Task: estimate the r2SCAN ΔSCF on r2SCAN+rVV10 geometries result for a C atom (bonded to 3 H and C; C-C 1.53 Å; one of 2 alike) of intact adsorbed AlEt3 on unpassivated silicon (100) in the p(2×2) tilted-dimer structure (adsorbed at an areal density of 0.85/nm²) (remark: not checked against measurements; at best metastable, as a reacted form is lower).
Answer: C 1s binding energy shift relative to C bonded to 3 H and C in gas-phase AlEt3 -1.39 eV, initial-state part of the C 1s shift (relative to C bonded to 3 H and C in gaseous AlEt3) 0.37 eV and final-state (screening) part of the C 1s shift (relative to C bonded to 3 H and C in gaseous AlEt3) -1.76 eV

Task: estimate the CCSD(T)//ωB97X-D3(BJ) result for the gas-phase conversion of TiCl4 to Ti(SiCl3)Cl3 via silylation by SiHCl3 with release of HCl (remark: not checked against measurements).
Answer: enthalpy of reaction at 298 K 155.5 kJ/mol

Task: estimate the r2SCAN result for the Σ75 (7-51)[11-2] symmetric tilt grain boundary in rock-salt ZrN (remark: not checked against measurements).
Answer: Griffith work of fracture to the crystal's plain, relaxed surfaces 2.97 J/m² and work of separation of the perfect crystal along the grain boundary planes 5.11 J/m²

Q: What does transition-state theory on r2SCAN+rVV10 give for the reaction Ru(dmbd)(CO)3 → Ru(dmbd)(CO)3* (between the inhibitors; Ru(dmbd)(CO)3 = tricarbonyl(2,3-dimethylbutadiene)ruthenium) at a full inhibitor layer of butanal (bound by butanal → C4H7O* + ½ H2; 3.8 per nm²), less one molecule per cell, on clean Ru(0001) (1.57 nm² supercell, gas pressure 10 Pa) (remark: not checked against measurements; from a constrained structure, not a true saddle; the inhibitors move aside, over an unknown barrier; the top may be a constrained point on the way into the layer; with estimated vibrations)?
A: The log10(A / s⁻¹) for the reaction from the adsorbed state at 250 °C is 13.5 and the log10(k/s⁻¹) from the adsorbed state at 250 °C is 0.4.